DFT results

When the reaction Ru(dmpd)2* → Ru(CH3C(CH2)CC(CH2)CH3)(dmpd)* + H* on Ru(10-11) (dmpd: 2,4-dimethylpentadienyl) is calculated with r2SCAN+rVV10//rev-vdW-DF2 (remark: the same calculation in rev-vdW-DF2 missed its lab check; the barrier may be far too high, as the path may not begin at the reactant's lowest pose), the forward activation barrier from the adsorbed reactant is 0.74 eV and the apparent activation energy relative to the gas-phase reactant is -1.59 eV.

When the reaction HfHCp(NH)* → HfCp(NH)* + H* on Hf/N-terminated HfN(100) is calculated with rev-vdW-DF2 (remark: this method missed its lab check), the forward activation barrier from the adsorbed reactant is 1.19 eV.

When the reaction Pt(CH3)2(CO)2* → Pt(CH3)(CO)2* + CH3* on Si-terminated PtSi(011) (axes b < a < c) precovered with 5.7 I per nm² (1.58 nm² cell) is calculated with optB88-vdW//rev-vdW-DF2 (remark: the same calculation in rev-vdW-DF2 missed its lab check on clean surfaces' barriers; the surface itself rearranges; the layer rearranges into a higher form than its reference, and a lower one may exist), the forward activation barrier from the adsorbed reactant is 1.80 eV and the apparent activation energy relative to the gas-phase reactant is 1.21 eV.

We ran rev-vdW-DF2 on the reaction CH2NHC* → CHNHC* + H* on Co/Si-terminated CoSi2(110) (remark: this method missed its lab check) and found that its forward activation barrier from the adsorbed reactant is 0.53 eV.

We ran optB88-vdW//rev-vdW-DF2 on *AlFI → *AlF + *I on Ni2Al3(10-11) (Al-terminated) (remark: the same calculation in rev-vdW-DF2 missed its lab check) and found that its forward activation barrier from the adsorbed reactant is 0.29 eV.

When the reaction Rh(C2H4)2(acac)* → Rh(C2H4)(acac)* + C2H4* on Rh(100) (acac: acetylacetonate) is calculated with optB88-vdW//rev-vdW-DF2 (remark: the same calculation in rev-vdW-DF2 missed its lab check; DFT didn't follow the whole path), the forward activation barrier from the adsorbed reactant is 0.10 eV and the apparent activation energy relative to the gas-phase reactant is -2.87 eV.

When the reaction Al(acac)(CH3)* → Al(CH3)* + acac* on Al/Cu-terminated θ-CuAl2(101) (acac: acetylacetonate) is calculated with r2SCAN+rVV10//rev-vdW-DF2 (remark: the same calculation in rev-vdW-DF2 missed its lab check; a much lower path may exist; DFT didn't follow the whole path), the forward activation barrier from the adsorbed reactant is 1.45 eV.

When HCOOH* decomposition to CHOH* and O* on the (321) face of molybdenum carrying 1.8 acetylacetonate groups per square nanometer (1.67 nm² cell, acac: acetylacetonate) is calculated with rev-vdW-DF2 (remark: this method missed its lab check on clean surfaces' barriers; the layer has a lower arrangement that the search missed), the forward activation barrier from the adsorbed reactant is 0.58 eV and the Ea,rev (from separately adsorbed products) is 1.71 eV.